Computed values

| crystal | space group | case | theory | result |
|---|---|---|---|---|
| monoclinic potassium aluminum bromide (KAl2Br7) | P21/c, no. 14 | (001) slab, top layer Al, then Br, from the bulk band edges | HSE06 | ionization potential 7.87 eV |
| Cd2GeSiP4 | I-4 | Cr on Ge's site | r2SCAN with HSE06 band edges | emission linewidth at 300 K for hole capture by the -1 charge state 0.25 eV |
| monoclinic Ba3P2Se8 | P21/c, no. 14 | F incorporated on the Se sublattice, reduced coordinates (0.12, 0.55, 0.15), position 4e | r2SCAN+rVV10 with HSE06 band edges | ZPL position for hole capture by a center of charge -1 1.05 eV; reorganisation energy λ for hole capture by a centre of charge -1 0.68 eV; mean phonon energy ħω for hole capture at q = -1 19 meV; lower bound to the Huang-Rhys S factor for hole capture at a centre in charge state -1 35.2; crossing-point barrier for nonradiative multiphonon hole capture by the center in charge state -1 0.05 eV |
| CuxAg1−xAlSe2 (x = 0.25) | I-42d, no. 122 | randomly mixed alloy | r2SCAN | volume 23.8 Å³/atom |